We ran BEEF-vdW on LaYRh2Ge4 (C2/m) and found that its density of states within about 0.4 eV of the Fermi level is 0.451 states/eV per atom.
We ran r²SCAN on a neutral Rh-on-La antisite in LaRhSn5 (P4/mmm) (28-atom cell, from the pure elements) and found that its formation energy is 2.40 eV.